DFT results

| Formula | Symmetry | System | Method | Remark | Result |
|---|---|---|---|---|---|
| pristine anatase TiO2(101) | - | top Ti atom (originally bonded to 5 O) carrying 1 hfac (the surface has 1 H on its O atoms), A = 1.55 nm² per surface cell | r²SCAN+rVV10 | - | Bader charge q of the titanium atom 2.39 e; total Bader charge on the ligands -0.72 e; outward displacement Δz of the titanium atom 0.11 Å; shortest Ti–surface bond length 1.88 Å; number of unbroken bonds between the Ti atom and the surface 5 |
| reaction Ir(CH3C(O)CHC(CH2)O)* → Ir* + CH3C(O)CHC(CH2)O* on Si-terminated IrSi(011) (axes b < a < c) | - | - | rev-vdW-DF2 | this method puts whole depositions too far uphill | surface reaction energy ΔE, each adsorbate in its own cell -0.16 eV |
| TiSi2 | Fddd | H migration by the interstitial mechanism | r²SCAN+rVV10 on rescaled r²SCAN geometries | not checked against measurements | activation barrier for 3D migration neglecting zero-point vibrational energy 0.47 eV; 3D diffusion barrier with r2SCAN zero-point correction 0.44 eV |
| wurtzite zinc oxide | P6_3mc, hexagonal | P substituting for O, q = -1, defect density 1×10²⁰ cm⁻³, without phonon-carrier scattering | r²SCAN + T-matrix and Boltzmann transport | this method missed its lab check on dopants that give free carriers; the defect's scattering is probably a little low; the change in the bonds probably reaches beyond the atoms calculated | average phonon-defect relaxation rate 1/τ at 1.5 THz, force-constant change only 3.6 ns⁻¹; average phonon-defect relaxation rate 1/τ at 2 THz, force-constant change only 18 ns⁻¹; average phonon-defect relaxation rate 1/τ at 3 THz, force-constant change only 47 ns⁻¹; average phonon-defect relaxation rate 1/τ at 4 THz, force-constant change only 46 ns⁻¹ |
| zinc-blende Si0.5Ge0.5 | F-43m, cubic | B at an interstitial site, chemically ordered alloy, defect charge +1, point group C_3v | PBEsol at r²SCAN's lattice | the structure may be metastable in r2SCAN; further local modes may be missing | B–Si bond length at the defect (64-site supercell, single k-point) 2.042 Å |
| gas-phase reaction In(OiPr)3 + HF → InF(OiPr)2 + iPrOH | - | - | ωB97M-V//PBE0-D3(BJ) | not checked against measurements | 298 K reaction enthalpy -24.7 kJ mol⁻¹; ΔGr at 298 K and 1 bar -40 kJ mol⁻¹; ΔGr at 500 K and 1 bar -52 kJ mol⁻¹; ΔGr at 700 K and 1 bar -65 kJ mol⁻¹ |
| InGaZnO4 | P2/m | Li on Zn's site next to N on O's site, with its cations ordered, in its lowest form at each charge | DFT-HSE06 | not checked against measurements | relaxation volume (charge state -1, electron reservoir at the VBM) -1.0 Å³; relaxation volume in charge state -1 with the Fermi level at the conduction band minimum -4.7 Å³ |
| the gas-phase reaction SiH2(NEt2)2 → Si(NEt2)2 + H2 | - | - | ωB97M-V//PBE0-D3(BJ) | this method missed its lab check | ΔH‡ (298 K), one step 296.7 kJ mol⁻¹; one-step activation free energy at 298 K and 1 bar 298 kJ mol⁻¹; one-step activation free energy at 500 K and 1 bar 298 kJ mol⁻¹; one-step activation free energy at 700 K and 1 bar 299 kJ mol⁻¹ |
| hydroxylated (-111) surface of monoclinic HfO2 with 2.3 terminal and 2.3 bridging OH groups per nm² | - | surface O atom (bonded to Hf, and to Si of the adsorbate; accepting an H bond from O; level with the adsorbate-free surface's top heavy atom) beside the adsorbed product of the step O-H* + Si(nPr)(OMe)3 → O-Si(nPr)(OMe)2* + MeOH, adsorbate coverage of 0.76 per nm² | r²SCAN on r²SCAN+rVV10 geometries | the product may have lower forms | ground-state partial charge on O from Bader analysis -1.47 e; Bader charge of O with the core hole (hole charge included) -0.85 e |
| purple plague | Fm-3m, cubic | 0.2 at% Al above stoichiometry | PBEsol + transition-state theory with r²SCAN vibrations | the same calculation in r2SCAN missed its lab check on diffusion in compounds; a lower path may exist | activation energy for net-transport (non-tracer) diffusion of whole formula units at 300 °C 2.49 eV; log10 of the mass-transport (not tracer) diffusion coefficient of whole formula units in cm²/s at 100 °C -35.3; log10 of the mass-transport (not tracer) diffusion coefficient of whole formula units in cm²/s at 300 °C -23.6; log10 of the mass-transport (not tracer) diffusion coefficient of whole formula units in cm²/s at 400 °C -20.4 |
| α-Al2O3(0001) (initially bare) at a coverage of 10.2 HCl/nm² | - | A = 1.37 nm² per surface cell | rev-vdW-DF2//r²SCAN+rVV10 | a rebuilt layer, which a real surface needn't reach | vacuum level offset between the modified and unmodified surfaces (modified minus unmodified), referenced to the bulk-like region of the slab 1.87 eV |
| α-AlF3(01-12) carrying one AlF3 adspecies | - | reaction Al(hfac)* + 2 F* → AlF2(hfac)(g) at the added Al atom (originally bonded to 5 F), A = 1.92 nm² per surface cell | HSE06-D3(BJ)//r²SCAN+rVV10 | not checked against measurements; a state may be metastable | etch product desorption energy 2.63 eV |
| perovskite polymorph of GdScO3 | - | film orientation: (001), biaxial strain: -3%, space group: P21/m, axes: pseudocubic with a ≤ b, single domain, fixed strain, 0 K | DFT-PBEsol | not checked against measurements | lowest principal value of the static dielectric constant κ 19.4; middle eigenvalue of the static dielectric tensor 30.9; maximum principal static relative permittivity 33.0 |
| monoclinic zirconia | P2_1/c, monoclinic | F substituting for O adjacent to Al substituting for Zr, q = 0, 3-fold coordinated O site, host O–Zr bond lengths 2.05–2.16 Å | DFT-r2SCAN | - | Bader atomic charge at a single O site (distance to defect centre: 2.0 Å) -1.38 e; Bader atomic charge at a single O site (distance to defect centre: 2.1 Å) -1.40 e; Bader atomic charge at a single O site (distance to defect centre: 2.3 Å) -1.44 e; net Bader charge of one oxygen atom located 2.5 Å from the center of the defect, for the lower-valued of 2 kinds of site there -1.44 e; q_Bader(O) for one atom 2.5 Å from the defect center (higher of 2 distinct values at this distance) -1.30 e; Bader atomic charge at a single Zr site (distance to defect centre: 3.0 Å) 2.66 e |
| bare TiN(100) versus amorphous Si3N4 with 4.3 NH2 and 4.3 NH per nm² | - | initial uptake of tricarbonyl(2,3-dimethylbutadiene)ruthenium after the inhibitor acetic acid (100 Pa; a layer with a one-molecule gap in each cell wherever it stays), precursor at 10 Pa | transition-state theory on rev-vdW-DF2//r²SCAN+rVV10 (no better than guessing on published processes) | this method missed its lab check on sticking probabilities; first steps on ideal surfaces, not a film's selectivity; one patch of a glass that a learned potential made; the limits are for a further step that takes 1 s or no time; the slab has a lower form; this approach missed its lab check on selectivity; uptake on Si3N4 is rough; uptake on TiN(100) may be too low | log₁₀ of uptake rate on TiN(100) over Si3N4 (lower limit, 150 °C) -4.0; log₁₀ of uptake rate on TiN(100) over Si3N4 (lower limit, 250 °C) -5.7; log₁₀ of uptake rate on TiN(100) over Si3N4 (lower limit, 350 °C) -6.5; upper limit of log10 of the uptake rate on TiN(100) over that on Si3N4 at 150 °C 8.9; upper limit of log10 of the uptake rate on TiN(100) over that on Si3N4 at 250 °C 7.3; upper limit of log10 of the uptake rate on TiN(100) over that on Si3N4 at 350 °C 6.4 |
| gas-phase DEA pathway of LaI2(OH) with LaI2⁻ as the ionic fragment and OH as the neutral fragment | - | - | ωB97M-V//ωB97X-D3(BJ) | not checked against measurements | reaction threshold energy from thermochemistry at 0 K 4.05 eV |
| unpassivated Ge(111)-2×2 surface with germanium adatoms | - | reaction GeH4(g) → GeH3* + H* (dissociative adsorption; GeH3 goes to the Ge rest atom and H to the Ge adatom) at an adatom and the nearest rest atom (bare Ge and bare Ge), lateral cell area of 1.66 nm² | transition-state theory on RPBE//r²SCAN+rVV10 | r2SCAN+rVV10 missed its lab check on barriers | log10 of the reaction rate per free site in s⁻¹ from the gas at 1 Torr and 300 °C -7.7; log10 of the reaction rate per free site in s⁻¹ from the gas at 1 Torr and 400 °C -6.2; log10 of the reaction rate per free site in s⁻¹ from the gas at 1 Torr and 500 °C -5.0 |
| ZrO2 + 12.5 at.% Yb (cation basis), orthorhombic Pbca, antipolar, with 3.12% of O sites empty to balance the dopant charge | - | zero stress, one Zr28Yb4O62 special quasirandom structure (SQS) | DFT (LDA) | not checked against measurements | ΔE relative to the polar Pca2_1 phase -9.6 meV per formula unit |
| amorphous Al2SiO5 network | - | reaction Si-O + HF → Si-F + H-O of one molecule with one Si-O bond, at one 1.57 Å bond picked for a low transition state, with the attacked Si bonded to 4 O, and the leaving O to 1 Si and 1 Al at an angle of 121° to the bond, in the product | r²SCAN+rVV10 | a learned potential made the glass; other bonds change too; the attacked bond doesn't fully break | net atomic charge on the attacked Si (Bader) 3.27 e; Bader effective charge of the departing O atom -1.47 e; net Bader charge on the reacting molecule's F -0.89 e; partial charge (Bader) on the transferred H 0.65 e |
| gas-phase fragmentation of the ScH2(NH2)⁻ anion to H⁻ and neutral ScH(NH2) | - | - | ωB97M-V//ωB97X-D3(BJ) | not checked against measurements | 0 K dissociation energy 2.85 eV |
| Ti(0001) with 7.6×10¹⁴ cm⁻² F adsorbed on the terrace | - | etch step *TiF + *F → TiF2(g) (the Ti is an adatom, and takes F from the terrace), A = 1.19 nm² per surface cell | transition-state theory on rev-vdW-DF2//r²SCAN+rVV10 | not checked against measurements; its electronic state is in doubt; r2SCAN+rVV10's magnetism here may be an artefact; the initial surface has a lower form; the products lie above the transition state | lg(k/s⁻¹) for passage over the barrier at 25 °C 5.9; lg(k/s⁻¹) for passage over the barrier at 250 °C 9.0; lg(k/s⁻¹) for passage over the barrier at 600 °C 10.7 |
| gas-phase dissociation Se(vinyl)Cl → SeCl + C2H3 | - | - | CCSD(T)//ωB97X-D3(BJ) | not checked against measurements | bond dissociation energy D_0 3.03 eV |
| silicon-I | - | Ta at an interstitial site, charge +2, spin 3/2, about Td symmetry, nucleus: Si with 4 Si at 2.35 to 2.36 Å, 4.54 Å from the atom with the most spin, mean of 12 alike | PBEsol on HSE06 geometries | sensitive to the k-mesh; the isotropic part lacks core polarization | ²⁹Si Fermi contact term -3.62 MHz; silicon-29 dipolar hyperfine coupling constant (A∥ − A_iso)/2 0.21 MHz |
| (100) facet of Rh | - | - | r²SCAN+rVV10 | the program warned about an electronic state | work function Φ 5.21 eV |
| Br* on Mo(110) with 8.0 pre-adsorbed N* per nm² | - | lateral cell area: 1.12 nm² | rev-vdW-DF2 | - | minimum adsorbate–surface Br–Mo distance 2.63 Å |
| gas-phase dissociative ionization e⁻ + SnCl2(OMe2) → SnCl(OMe2)⁺ + Cl + 2 e⁻ | - | - | B2GP-PLYP-D3(BJ)//ωB97X-D3(BJ) | not checked against measurements | reaction threshold energy from thermochemistry at 0 K 10.08 eV |
| Te substitutional at the S site of freestanding single-layer 1T-HfS2 | - | - | r²SCAN+rVV10+SOC | one charge is never the lowest in HSE06 (negative U); such values missed their lab check | (+2/+1) double donor level above the valence band -0.49 eV; (+2/+1) double donor level below the conduction band 2.06 eV; CTL (+2/+1) w.r.t. vacuum -7.14 eV |
| 4H-silicon carbide | - | C vacancy adjacent to P substituting for Si, 4H polytype, charge +2, spin 1/2, on the quasi-cubic site of C and the quasi-cubic site of Si, about C3v symmetry, nucleus: C with 4 Si at 1.87 to 1.89 Å, 4.34 Å from the atom with the most spin, mean of 6 alike | r²SCAN on HSE06 geometries | in a test radical the isotropic part was over 25% off the all-electron value | ¹³C isotropic hyperfine parameter a_iso 3.29 MHz; ¹³C anisotropic hyperfine parameter b (A∥ = a + 2b) 0.73 MHz |
| amorphous SiO2 with 4.1×10¹⁴ OH/cm² | - | reaction [CHO2]* + Mo(CO)6 → [CHO2]Mo(CO)5* + CO at a full inhibitor layer of HCOOH (bound by HCOOH + OH* → CHO2* + H2O; 4.1 per nm²), slab cell with a surface area of 1.45 nm² | r²SCAN+rVV10 | not checked against measurements; one patch of a glass that a learned potential made; the slab has a lower form | reaction energy with the products still adsorbed, referenced to the separated reactants 0.28 eV; ΔEr for non-interacting reactants going to non-interacting products 0.49 eV |
| clean (110) surface of NiAl | - | reacted Cl2 (split into 2 × Cl (on Al and Ni)), adsorbate coverage of 1.08 per nm² | r²SCAN on r²SCAN+rVV10 geometries | other products may be lower | work function with the adsorbate present 4.81 eV |
| gaseous BCl(NEt2)⁻ | - | singlet, anion of: chloro(diethylamido)boron | ωB97X-D3(BJ) | - | net Hirshfeld charge on the B atom -0.35 e; net Hirshfeld charge on the Cl atom -0.33 e; q_Hirshfeld(NEt2) -0.32 e |
| RhSn | P213 | r2SCAN structure | DFT-r2SCAN | - | mean Fermi velocity vF 3.39 ×10⁵ m/s |